| Crystal | Symmetry | System | Method | Remark | Electron spin polarization in an energy window around EF [%] |
|---|---|---|---|---|---|
| (001)-oriented Co3PtNi2 surface | I4_1/amd, tetragonal | film thickness 10.5 Å | r²SCAN | doubtful | -63.32 |